Simulation summary

| Compound | System | Functional | Remark | Result |
|---|---|---|---|---|
| hydrogen-passivated Si(110) surface with one H per outermost Si atom | surface Si atom (bonded to 3 Si, and to C of the adsorbate; level with the adsorbate-free surface's top heavy atom) beside reacted CF2 (turned into CHF2 (with H from the slab, on Si)), θ = 0.80 nm⁻² | PBEsol ΔSCF on r²SCAN+rVV10 geometries | other products may be lower | Si 2p3/2 BE (vs. E_vac of the adsorbate-free surface, one-point calibration to experiment) 104.28 eV; Si 2p3/2 binding energy shift relative to the substrate peak 0.25 eV |
| dehydrated a-SiO2 surface carrying free OH groups (1.4 per nm²) alongside strained, exposed Si atoms | surface Si atom (bonded to 4 O, and to S of the adsorbate; 1.5 Å below the adsorbate-free surface's top heavy atom) beside intact adsorbed H2S, θ = 0.69 nm⁻² | HSE06 ΔSCF on r²SCAN+rVV10 geometries | its lab check passed, but had no case like this; one small patch, and a learned potential made the glass; the surface is metastable, as it has a lower form | Si 2p3/2 BE (vs. E_vac of the adsorbate-free surface, one-point calibration to experiment) 109.62 eV; Si 2p3/2 binding energy shift relative to the substrate peak 0.77 eV |
| (111)-oriented CoSi2 with a bare surface ending in the atomic planes Si, Co, Si | surface Si atom (bonded to 3 Co and 2 Si, and to C of the adsorbate; level with the adsorbate-free surface's top heavy atom; one of 2 alike) beside intact adsorbed thiophene, θ = 0.91 nm⁻² | r²SCAN ΔSCF on r²SCAN+rVV10 geometries | its lab check passed, but had no case like this | silicon 2p3/2 electron binding energy below the Fermi level after calibration against a single experimental peak 99.23 eV; Si 2p3/2 binding energy shift relative to the substrate peak -0.16 eV; initial-state component of the Si 2p3/2 binding energy shift with respect to the substrate line -0.13 eV; final-state relaxation term in BE(Si 2p3/2) − BE(substrate Si 2p3/2) -0.03 eV |
| Ru(0001)-(2×2) with 0.25 ML of O in hcp sites | Si atom (in Cl4Si2; bonded to 2 Cl and Si, and to O of the surface) of reacted Si2Cl6 (split into Cl4Si2 (on O and Ru) and 2 × Cl (on Ru)), θ = 0.99 nm⁻² | RPBE ΔSCF on r²SCAN+rVV10 geometries | its lab check passed, but had no case like this; other products may be lower | silicon 2p3/2 electron binding energy below the Fermi level after calibration against a single experimental peak 101.31 eV |
| pristine (010) facet of Pnma NiSi (smallest lattice constant b) | surface Si atom (bonded to 4 Ni and Si, and to C of the adsorbate; 0.1 Å above the adsorbate-free surface's top heavy atom) beside intact adsorbed hexafluoroacetylacetone (enol), θ = 0.89 nm⁻² | r²SCAN ΔSCF on r²SCAN+rVV10 geometries | its lab check passed, but had no case like this; the thin slab distorts; the surface is metastable, as it has a lower form | silicon 2p3/2 electron binding energy below the Fermi level after calibration against a single experimental peak 99.52 eV; Si 2p3/2 binding energy shift relative to the substrate peak -0.05 eV; initial-state component of the Si 2p3/2 binding energy shift with respect to the substrate line -0.08 eV; final-state relaxation term in BE(Si 2p3/2) − BE(substrate Si 2p3/2) 0.03 eV |
| β-Si3N4(0001) with 6.0 NH2 and 6.0 NH per nm² | Si atom (in Cl5Si2; bonded to 2 Cl and Si, and to N of the surface) of the adsorbed product of the step N-H* + Si2Cl6 → N-Si(SiCl3)Cl2* + HCl (SiCl3 = trichlorosilyl), coverage 0.67 per nm² | r²SCAN ΔSCF on r²SCAN+rVV10 geometries | its lab check passed, but had no case like this; the product may have lower forms | Si 2p3/2 BE (vs. E_vac of the adsorbate-free surface, one-point calibration to experiment) 106.61 eV; Si 2p3/2 binding energy shift relative to the substrate peak 1.94 eV; initial-state component of the Si 2p3/2 binding energy shift with respect to the substrate line 1.97 eV; final-state relaxation term in BE(Si 2p3/2) − BE(substrate Si 2p3/2) -0.03 eV |
| bare, unpassivated (001) surface of the C54 polymorph of TiSi2 | surface Si atom (bonded to 3 Si and 4 Ti, and to C of the adsorbate; 0.1 Å above the adsorbate-free surface's top heavy atom) beside intact adsorbed acetone, θ = 0.64 nm⁻² | RPBE ΔSCF on r²SCAN+rVV10 geometries | its lab check passed, but had no case like this; the thin slab distorts; the surface is metastable, as it has a lower form | silicon 2p3/2 electron binding energy below the Fermi level after calibration against a single experimental peak 99.34 eV; Si 2p3/2 binding energy shift relative to the substrate peak 0.26 eV |
| OH-terminated amorphous Al2O3 (7.2 OH nm⁻²) | Si atom (in C3H9Si; bonded to 3 C, and to O of the surface) of reacted SiMe3Cl (split into C3H9Si (on O) and Cl (with no bond to the surface)), θ = 0.90 nm⁻² | r²SCAN ΔSCF on r²SCAN+rVV10 geometries | its lab check passed, but had no case like this; one small patch, and a learned potential made the glass; the surface is metastable, as it has a lower form; other products may be lower | Si 2p3/2 BE (vs. E_vac of the adsorbate-free surface, one-point calibration to experiment) 105.68 eV |